DFT results

Formula, Symmetry, Functional, Result
Sr2As6O11, P1, r2SCAN, electron DOS mass mde 3.4 m_e; effective DOS Nc (T = 300 K) 1.6e+20 cm⁻³; spacing of the two lowest CBs 0.48 eV; mh* 3.4 m_e; valence-band density-of-states effective mass 3.0 m_e; hole effective density of states (Nv) at 300 K 1.3e+20 cm⁻³
ordered Sr0.5Ca0.5Si, Amm2, r2SCAN, ρλ product along the least favorable axis 63.7 ×10⁻¹⁶ Ω m²
UTe2Br, C2/m, r2SCAN+rVV10, theoretical fundamental gap including spin–orbit effects 0.00 eV
gamma-manganese dioxide, C2/m, r2SCAN+U, electron DOS mass mde 0.62 m_e; effective DOS Nc (T = 300 K) 1.2e+19 cm⁻³; E(next same-spin CB) − E(lowest CB) 0.83 eV; opposite-spin CB edge relative to the overall CB minimum 0.31 eV; mh* 3.1 m_e; valence-band density-of-states effective mass 2.7 m_e
La2GaAl3, Pmm2, r2SCAN, shortest Ga–Al distance 2.52 angstrom; Al–Al nearest-neighbor distance 2.56 angstrom; shortest La–Al distance 3.36 angstrom; shortest La–Ga distance 3.37 angstrom
Na3NpO4(O2), P2_1/c, r2SCAN, mean atoms-in-molecules (AIM) charge on Na 0.89 e; mean atoms-in-molecules (AIM) charge on Np 2.89 e; mean atoms-in-molecules (AIM) charge on O -0.93 e
La2Ta3Si4, P21/c, r2SCAN, mean atoms-in-molecules (AIM) charge on La 1.27 e; mean atoms-in-molecules (AIM) charge on Ta 0.78 e; mean atoms-in-molecules (AIM) charge on Si -1.22 e
Sc8Co2Sn, C2/m, r2SCAN, net magnetic moment μ 0.0 μB per atom